Computed values

1. pristine TiN(100) after an uptake of 5.6 Cl atoms nm⁻², recoil ejection of Cl from the surface, outermost Cl atom with 1 Cl-Ti bond to the surface, recoil along the outward surface normal, 0.71 nm² cell, 0 K: r²SCAN Cl–Ti bond length to the surface before the recoil 2.25 Å, q(Cl) of the kicked atom (Bader partitioning, before recoil) -0.57 e, mean Bader charge ⟨q_Ti⟩ of its bonding partners before the recoil 1.93 e